Calculated properties

Task: estimate the Stillinger-Weber (force field) result for Cd3Hg3SSe5 in P3m1.
Answer: elastic constant C44 22.86 GPa, Poisson's ratio (Hill average) 0.298, longitudinal speed of sound in a polycrystal 3.586 km/s, transverse speed of sound in a polycrystal 1.923 km/s and elastic Debye temperature 212.1 K

Task: estimate the SevenNet-0 (machine-learned potential) result for Ba1 Ni1 O2 in P3_121, no. 152.
Answer: elastic constant C44 35.86 GPa, Poisson's ratio (Hill average) 0.346, longitudinal speed of sound in a polycrystal 4.612 km/s, transverse speed of sound in a polycrystal 2.235 km/s and elastic Debye temperature 289.4 K